Crystal & Space group & System & Method & Remark & Result \\
\hline
ZrCoZn & P-62m & (10-10) surface, 11.7 Å film & r²SCAN & - & surface energy 2.02 J/m² \\
Fr2BiF6 & P-3m1 & - & r²SCAN-L & - & theoretical band gap 0.00 eV \\
Au2 Nb1 & P6/mmm & Co_Nb, 1 in 9 & HSE & doubtful & substitution energy 1.51 eV \\
In1 Sn1 Zr2 & P4/mmm & Pb_In, 1 in 8 & r²SCAN & - & substitution energy 0.57 eV \\
Cd1 Cs1 F6 Li1 Rb1 & F-43m & - & MS0 & - & density of states within about 0.4 eV of the Fermi level 0.626 states/eV per atom \\
ZrTa2MoS8 & Pmm2 & neutral S vacancy (next to 1 Ta and 2 Zr), 24-atom cell & r²SCAN+rVV10 & - & largest spin moment on one atom 0.272 μB \\
Ga1 Ni2 Y1 & - & slab model of the (11-20) surface, about 12 Å thick (on the ordered crystal's own axes), with Al for the outermost Ga & MVS & - & work function 4.22 eV \\
Hf2 S6 Zr1 & P-31m & - & r²SCAN & - & hole mass (harmonic mean over directions) 0.782 m_e \\